| Crystal | Space group | Theory | Remark | Heat of formation [eV/atom] |
|---|---|---|---|---|
| MoCoIrGe | #216 | rev-vdW-DF2 | - | -0.04 |
| Hf₂ZrTiO₈ | #111 | LAK | - | -3.75 |
| TiV4Mo | F-43m | RPA@r²SCAN | - | 0.01 |
| Ca4SbBr5 | C2/m | DFT-PBEsol | - | -1.91 |
| Mn₄SiC₂As | #187 | DFT (r2SCAN) | not the ground state; doubtful | -0.10 |
| Hf₂MoSnTe₆S₂ | #10 | hybrid DFT (HSE06) | doubtful: it includes the strain energy of another functional's geometry | -0.67 |
| InAsS₂ | #12 | DFT-PBEsol | - | -0.34 |
| Fr₂HfH₆ | #164 | DFT (r2SCAN) | - | -0.17 |